DFT results

P solute at the hcp Ru Σ7 (0001) twist grain boundary, solute coverage of one atom per 1.33 nm² by DFT-PBEsol (remark: only its sign in r2SCAN was checked against measurements) => free-surface minus interface segregation energy per solute atom (Rice-Wang, negative = embrittling), with the solute at its as-cleaved surface site -0.72 eV
P_Ni at the Σ5 (210)[001] STGB of CsCl-type NiAl, solute coverage of one atom per 0.73 nm² by DFT-PBEsol (remark: not checked against measurements) => free-surface minus interface segregation energy per solute atom (Rice-Wang, negative = embrittling), with the solute at its as-cleaved surface site -1.28 eV